DFT results

Crystal	Space group	Theory	Mean atomic volume [A^3/atom]
monoclinic Nb2MoS5Se	Cm, no. 8	rVV10	19.9